Simulation summary

BLYP predicts that Hf2MnIr2NiAl2 [#115] (same cell size and shape as Ti2MnIr2NiAl2) has a D(E) averaged from about 0.2 eV below to about 0.2 eV above E_F of 0.442 states/eV per atom. DFT (PBEsol) gives Pd3S [#63] (uniaxial [100] strain of +1.5%) an average volume per atom of 15.1 Å³/atom. DFT (PBEsol) gives Ru3Co4Ag [#8] a total magnetic moment per atom of 0.77 Bohr magnetons per atom. rVV10 gives C6H2I2N2O [P212121] (remark: doubtful) a CBM effective mass of 4.69 mₑ. DFT (PBEsol) predicts that CrSbF6 [#148] (same cell size and shape as MoSbF6) has a total magnetic moment per atom of 0.38 Bohr magnetons per atom. AM05 gives Y3PSb2 [#164] a heat of formation of -1.34 eV per atom. DFT-LDA gives Sc2TeS [P4/mmm] a D(E) averaged from about 0.2 eV below to about 0.2 eV above E_F of 0.608 states/eV per atom, an average v_F of 5.964 10⁵ m/s, a Hill shear modulus of 41.79 GPa, a Hill-averaged Young's modulus of 108.7 GPa, an elastic stiffness constant C11 of 147.3 GPa and an elastic stiffness constant C12 of 100.6 GPa. r2SCAN meta-GGA predicts that La2Ni4InSi3 [P-4m2] (-4.5% uniaxial strain along [100]) has a unit cell dimension c of 10.16 Å, a crystal density of 7.024 g/cm3, an average distance from each atom to its closest neighbor of 2.522 Å, a shortest center-to-vertex distance in the La coordination polyhedron of 3.073 Å, a longest La–X distance (X = first-shell neighbor) of 3.648 Å and an average transverse strain of 1.570 %. r2SCAN meta-GGA gives V2Mo5 [C2/m] an elastic Debye temperature θ_D of 461.1 K. PET-MAD-S 1.6 (machine-learned potential) predicts that K2InGaSb2 [#8] has an average volume per atom of 34.4 Å³/atom. DFT (PBEsol) predicts that TiCoGe [#186] has a heat of formation of -0.64 eV per atom. PET-OMat-S (machine-learned potential) predicts that Ta4OsFe3 [#123] (remark: without LO-TO splitting) has a highest-frequency Γ mode without LO–TO splitting of 206 1/cm. DFT-LDA gives Ga2Al4P3As3 [P3m1] a heat of formation of -0.46 eV per atom. DFT (PBEsol) gives ZrNi6Zn [#187] a D(E) averaged from about 0.2 eV below to about 0.2 eV above E_F of 1.155 states/eV per atom, a spin polarization P close to the Fermi level of -6.93 % and a max. atomic spin moment m_s of 0.035 μB. DFT-LDA gives Nb3B4 [#71] (ε_biax = +1% in the (100) plane) a D(E) averaged from about 0.2 eV below to about 0.2 eV above E_F of 0.292 states/eV per atom, an E_strained − E_unstrained of 4.023 meV/atom and an average in-plane stress (tensile positive) of 6.162 GPa. r2SCAN meta-GGA predicts that WNi4Al3 [#139] has an a-axis length of 4.184 Å, a unit cell dimension c of 11.26 Å, a crystal density of 8.419 g/cm3, an average distance from each atom to its closest neighbor of 2.508 Å, a shortest center-to-vertex distance in the Al coordination polyhedron of 2.497 Å and a longest Al–X distance (X = first-shell neighbor) of 2.958 Å. PET-OMat-S (machine-learned potential) predicts that BeHg4Se3S2 [#44] (under 1 GPa pressure) has an average volume per atom of 25.6 Å³/atom. HSE06 hybrid DFT predicts that HgTa2O6 [P42/mnm] (+3% biaxial strain in the (001) plane) has an a-axis length of 5.042 Å, a unit cell dimension c of 9.313 Å, a crystal density of 9.238 g/cm3, an average distance from each atom to its closest neighbor of 2.035 Å, a shortest center-to-vertex distance in the Ta coordination polyhedron of 1.993 Å and a longest Ta–X distance (X = first-shell neighbor) of 2.008 Å. r2SCAN meta-GGA predicts that LaY3Co2In2 [Cm] (+1% biaxial strain in the (001) plane) has a D(E) averaged from about 0.2 eV below to about 0.2 eV above E_F of 0.611 states/eV per atom, an E_strained − E_unstrained of 1.671 meV/atom and an average in-plane stress (tensile positive) of 1.137 GPa. AM05 predicts that ditungsten nitride [#136] (same cell size and shape as Ti2N) has a D(E) averaged from about 0.2 eV below to about 0.2 eV above E_F of 0.575 states/eV per atom. r2SCAN+rVV10 gives Y3Co2Zn4 [#174] an average volume per atom of 17.9 Å³/atom. r2SCAN meta-GGA predicts that Ta3Ir2PdGaAlIn [#6] (uniaxial [001] strain of +1.5%) has a D(E) averaged from about 0.2 eV below to about 0.2 eV above E_F of 0.426 states/eV per atom, an E_strained − E_unstrained of 2.279 meV/atom and a uniaxial normal stress (compression negative) of 3.087 GPa. optB88-vdW predicts that Mo2NbTe6 [C2/m] (on the lattice of Mo2VTe6) has a calculated E_gap of 0.00 eV. r2SCAN meta-GGA gives Ba5Si [P4/mmm] a crystal density of 3.705 g/cm3, an average distance from each atom to its closest neighbor of 3.814 Å, an a-axis length of 4.189 Å, a unit cell dimension c of 18.26 Å and a mean bond length between the Si site and its 8 nearest neighbours of 3.439 Å. rVV10 gives InAl3STe5 [#8] (under 1.5 GPa pressure) (remark: doubtful) a CBM effective mass of 0.24 mₑ. r2SCAN meta-GGA gives MgLaZn2In [#22] (I-4m2-type ordering) a D(E) averaged from about 0.4 eV below to about 0.4 eV above E_F of 0.514 states/eV per atom. DFT (PBEsol) predicts that triuranium octaoxide [#63] has a max. atomic spin moment m_s of 0.636 μB and an E − E(Cmmm) of 5.48 meV/atom. PET-MAD-S 1.6 (machine-learned potential) gives Ta4IrAg3Al4 [#38] (under 10 GPa pressure) an average volume per atom of 15.2 Å³/atom. N12 predicts that PtCoNi [#156] has an average volume per atom of 12.4 Å³/atom. mTASK predicts that C6H4S4 [#14] (under 1.5 GPa pressure) has a calculated E_gap of 1.86 eV. evGW@r2SCAN predicts that Ge3H12AlN [#160] has a calculated smallest direct gap of 7.865 eV. DFT (PBEsol) gives CuAgGeS3 [#8] (ε_biax = -1.5% in the (001) plane) an a-axis length of 12.40 Å, a b lattice parameter of 3.730 Å, a unit cell dimension c of 5.585 Å, a crystal density of 4.847 g/cm3, an average distance from each atom to its closest neighbor of 2.261 Å and a shortest center-to-vertex distance in the Ag coordination polyhedron of 2.477 Å.